First-principles data

When a S substitutional on Sb (next to 4 Ga) in Al$_2$Ga$_3$P$_3$Sb$_2$ (space group R3m) (1/8 substitution) is calculated with PBEsol, the density of states within about 0.4 eV of the Fermi level is 0.164 states/eV per atom.

We ran PBEsol on a Se substitutional on Cl in BaClO$_3$V (space group Pnma) (1/8 substitution) and found that its substitution energy is 3.4 eV.

When S substituting for Br in WOBr2I2 (space group C2/m) (16.7% S) is calculated with HSE06, the density of states within about 0.4 eV of the Fermi level is 0.248 states/eV per atom.

When a P substitutional on Si in Sc$_2$SiTe (space group R$\bar{3}$m) (1/7 substitution) is calculated with LDA (remark: doubtful: it includes the strain energy of another functional's geometry), the substitution energy is -2.2 eV.

When a (10$\bar{1}$0) slab of HfMnSb$_2$ (space group P$\bar{3}$m1) (thickness t = 10.3 Å) is calculated with r2SCAN, the magnetic moment is 1.0 μB per atom.

When a neutral native O interstitial in BaCrO$_6$Se (space group C2) (27-atom supercell) is calculated with PBEsol+U, the net spin moment of the cell is 6 μB and the largest spin moment on one atom is 2.124 μB.

When a neutral vanadium vacancy in C$_4$NbTa$_2$V (space group R3m) (32-atom supercell) is calculated with r2SCAN, the mean outward shift of the defect site's first shell of neighbours is 0.051 Å and the largest shift of a host atom is 0.114 Å.

We ran LDA on a Cu substitutional on Zn (site 3 of 6) in BeS$_4$Te$_3$Zn$_6$ (space group Cm) (1/12 substitution) (remark: doubtful) and found that its net spin moment of the cell is 0.009 μB and its largest spin moment on one atom is 0.001 μB.

We ran HSE06 on a neutral native H interstitial in Cs$_2$H$_4$Pd (space group P4$_2$/mnm) (28-atom supercell) and found that its calculated widest gap near the Fermi level is 1.922 eV, its calculated gap between filled and empty levels is 1.922 eV, its net spin moment of the cell is 1 μB and its largest spin moment on one atom is 0.351 μB.

We ran PBEsol on AgCu$_2$Ru (space group P3m1) and found that its volume is 13 Å³ per atom.

When a (010) slab of LiSSb (space group P2$_1$/m) (thickness t = 6.5 Å) is calculated with PBEsol (remark: doubtful: the cells may differ in a second way, such as a distortion that only some of them made, so their differences needn't come from the stated change), the surface energy is 0.5 J/m².

When CsH$_2$KPd (space group I4mm) is calculated with LDA (remark: doubtful: it includes the strain energy of another functional's geometry), the formation energy is -0.3 eV per atom.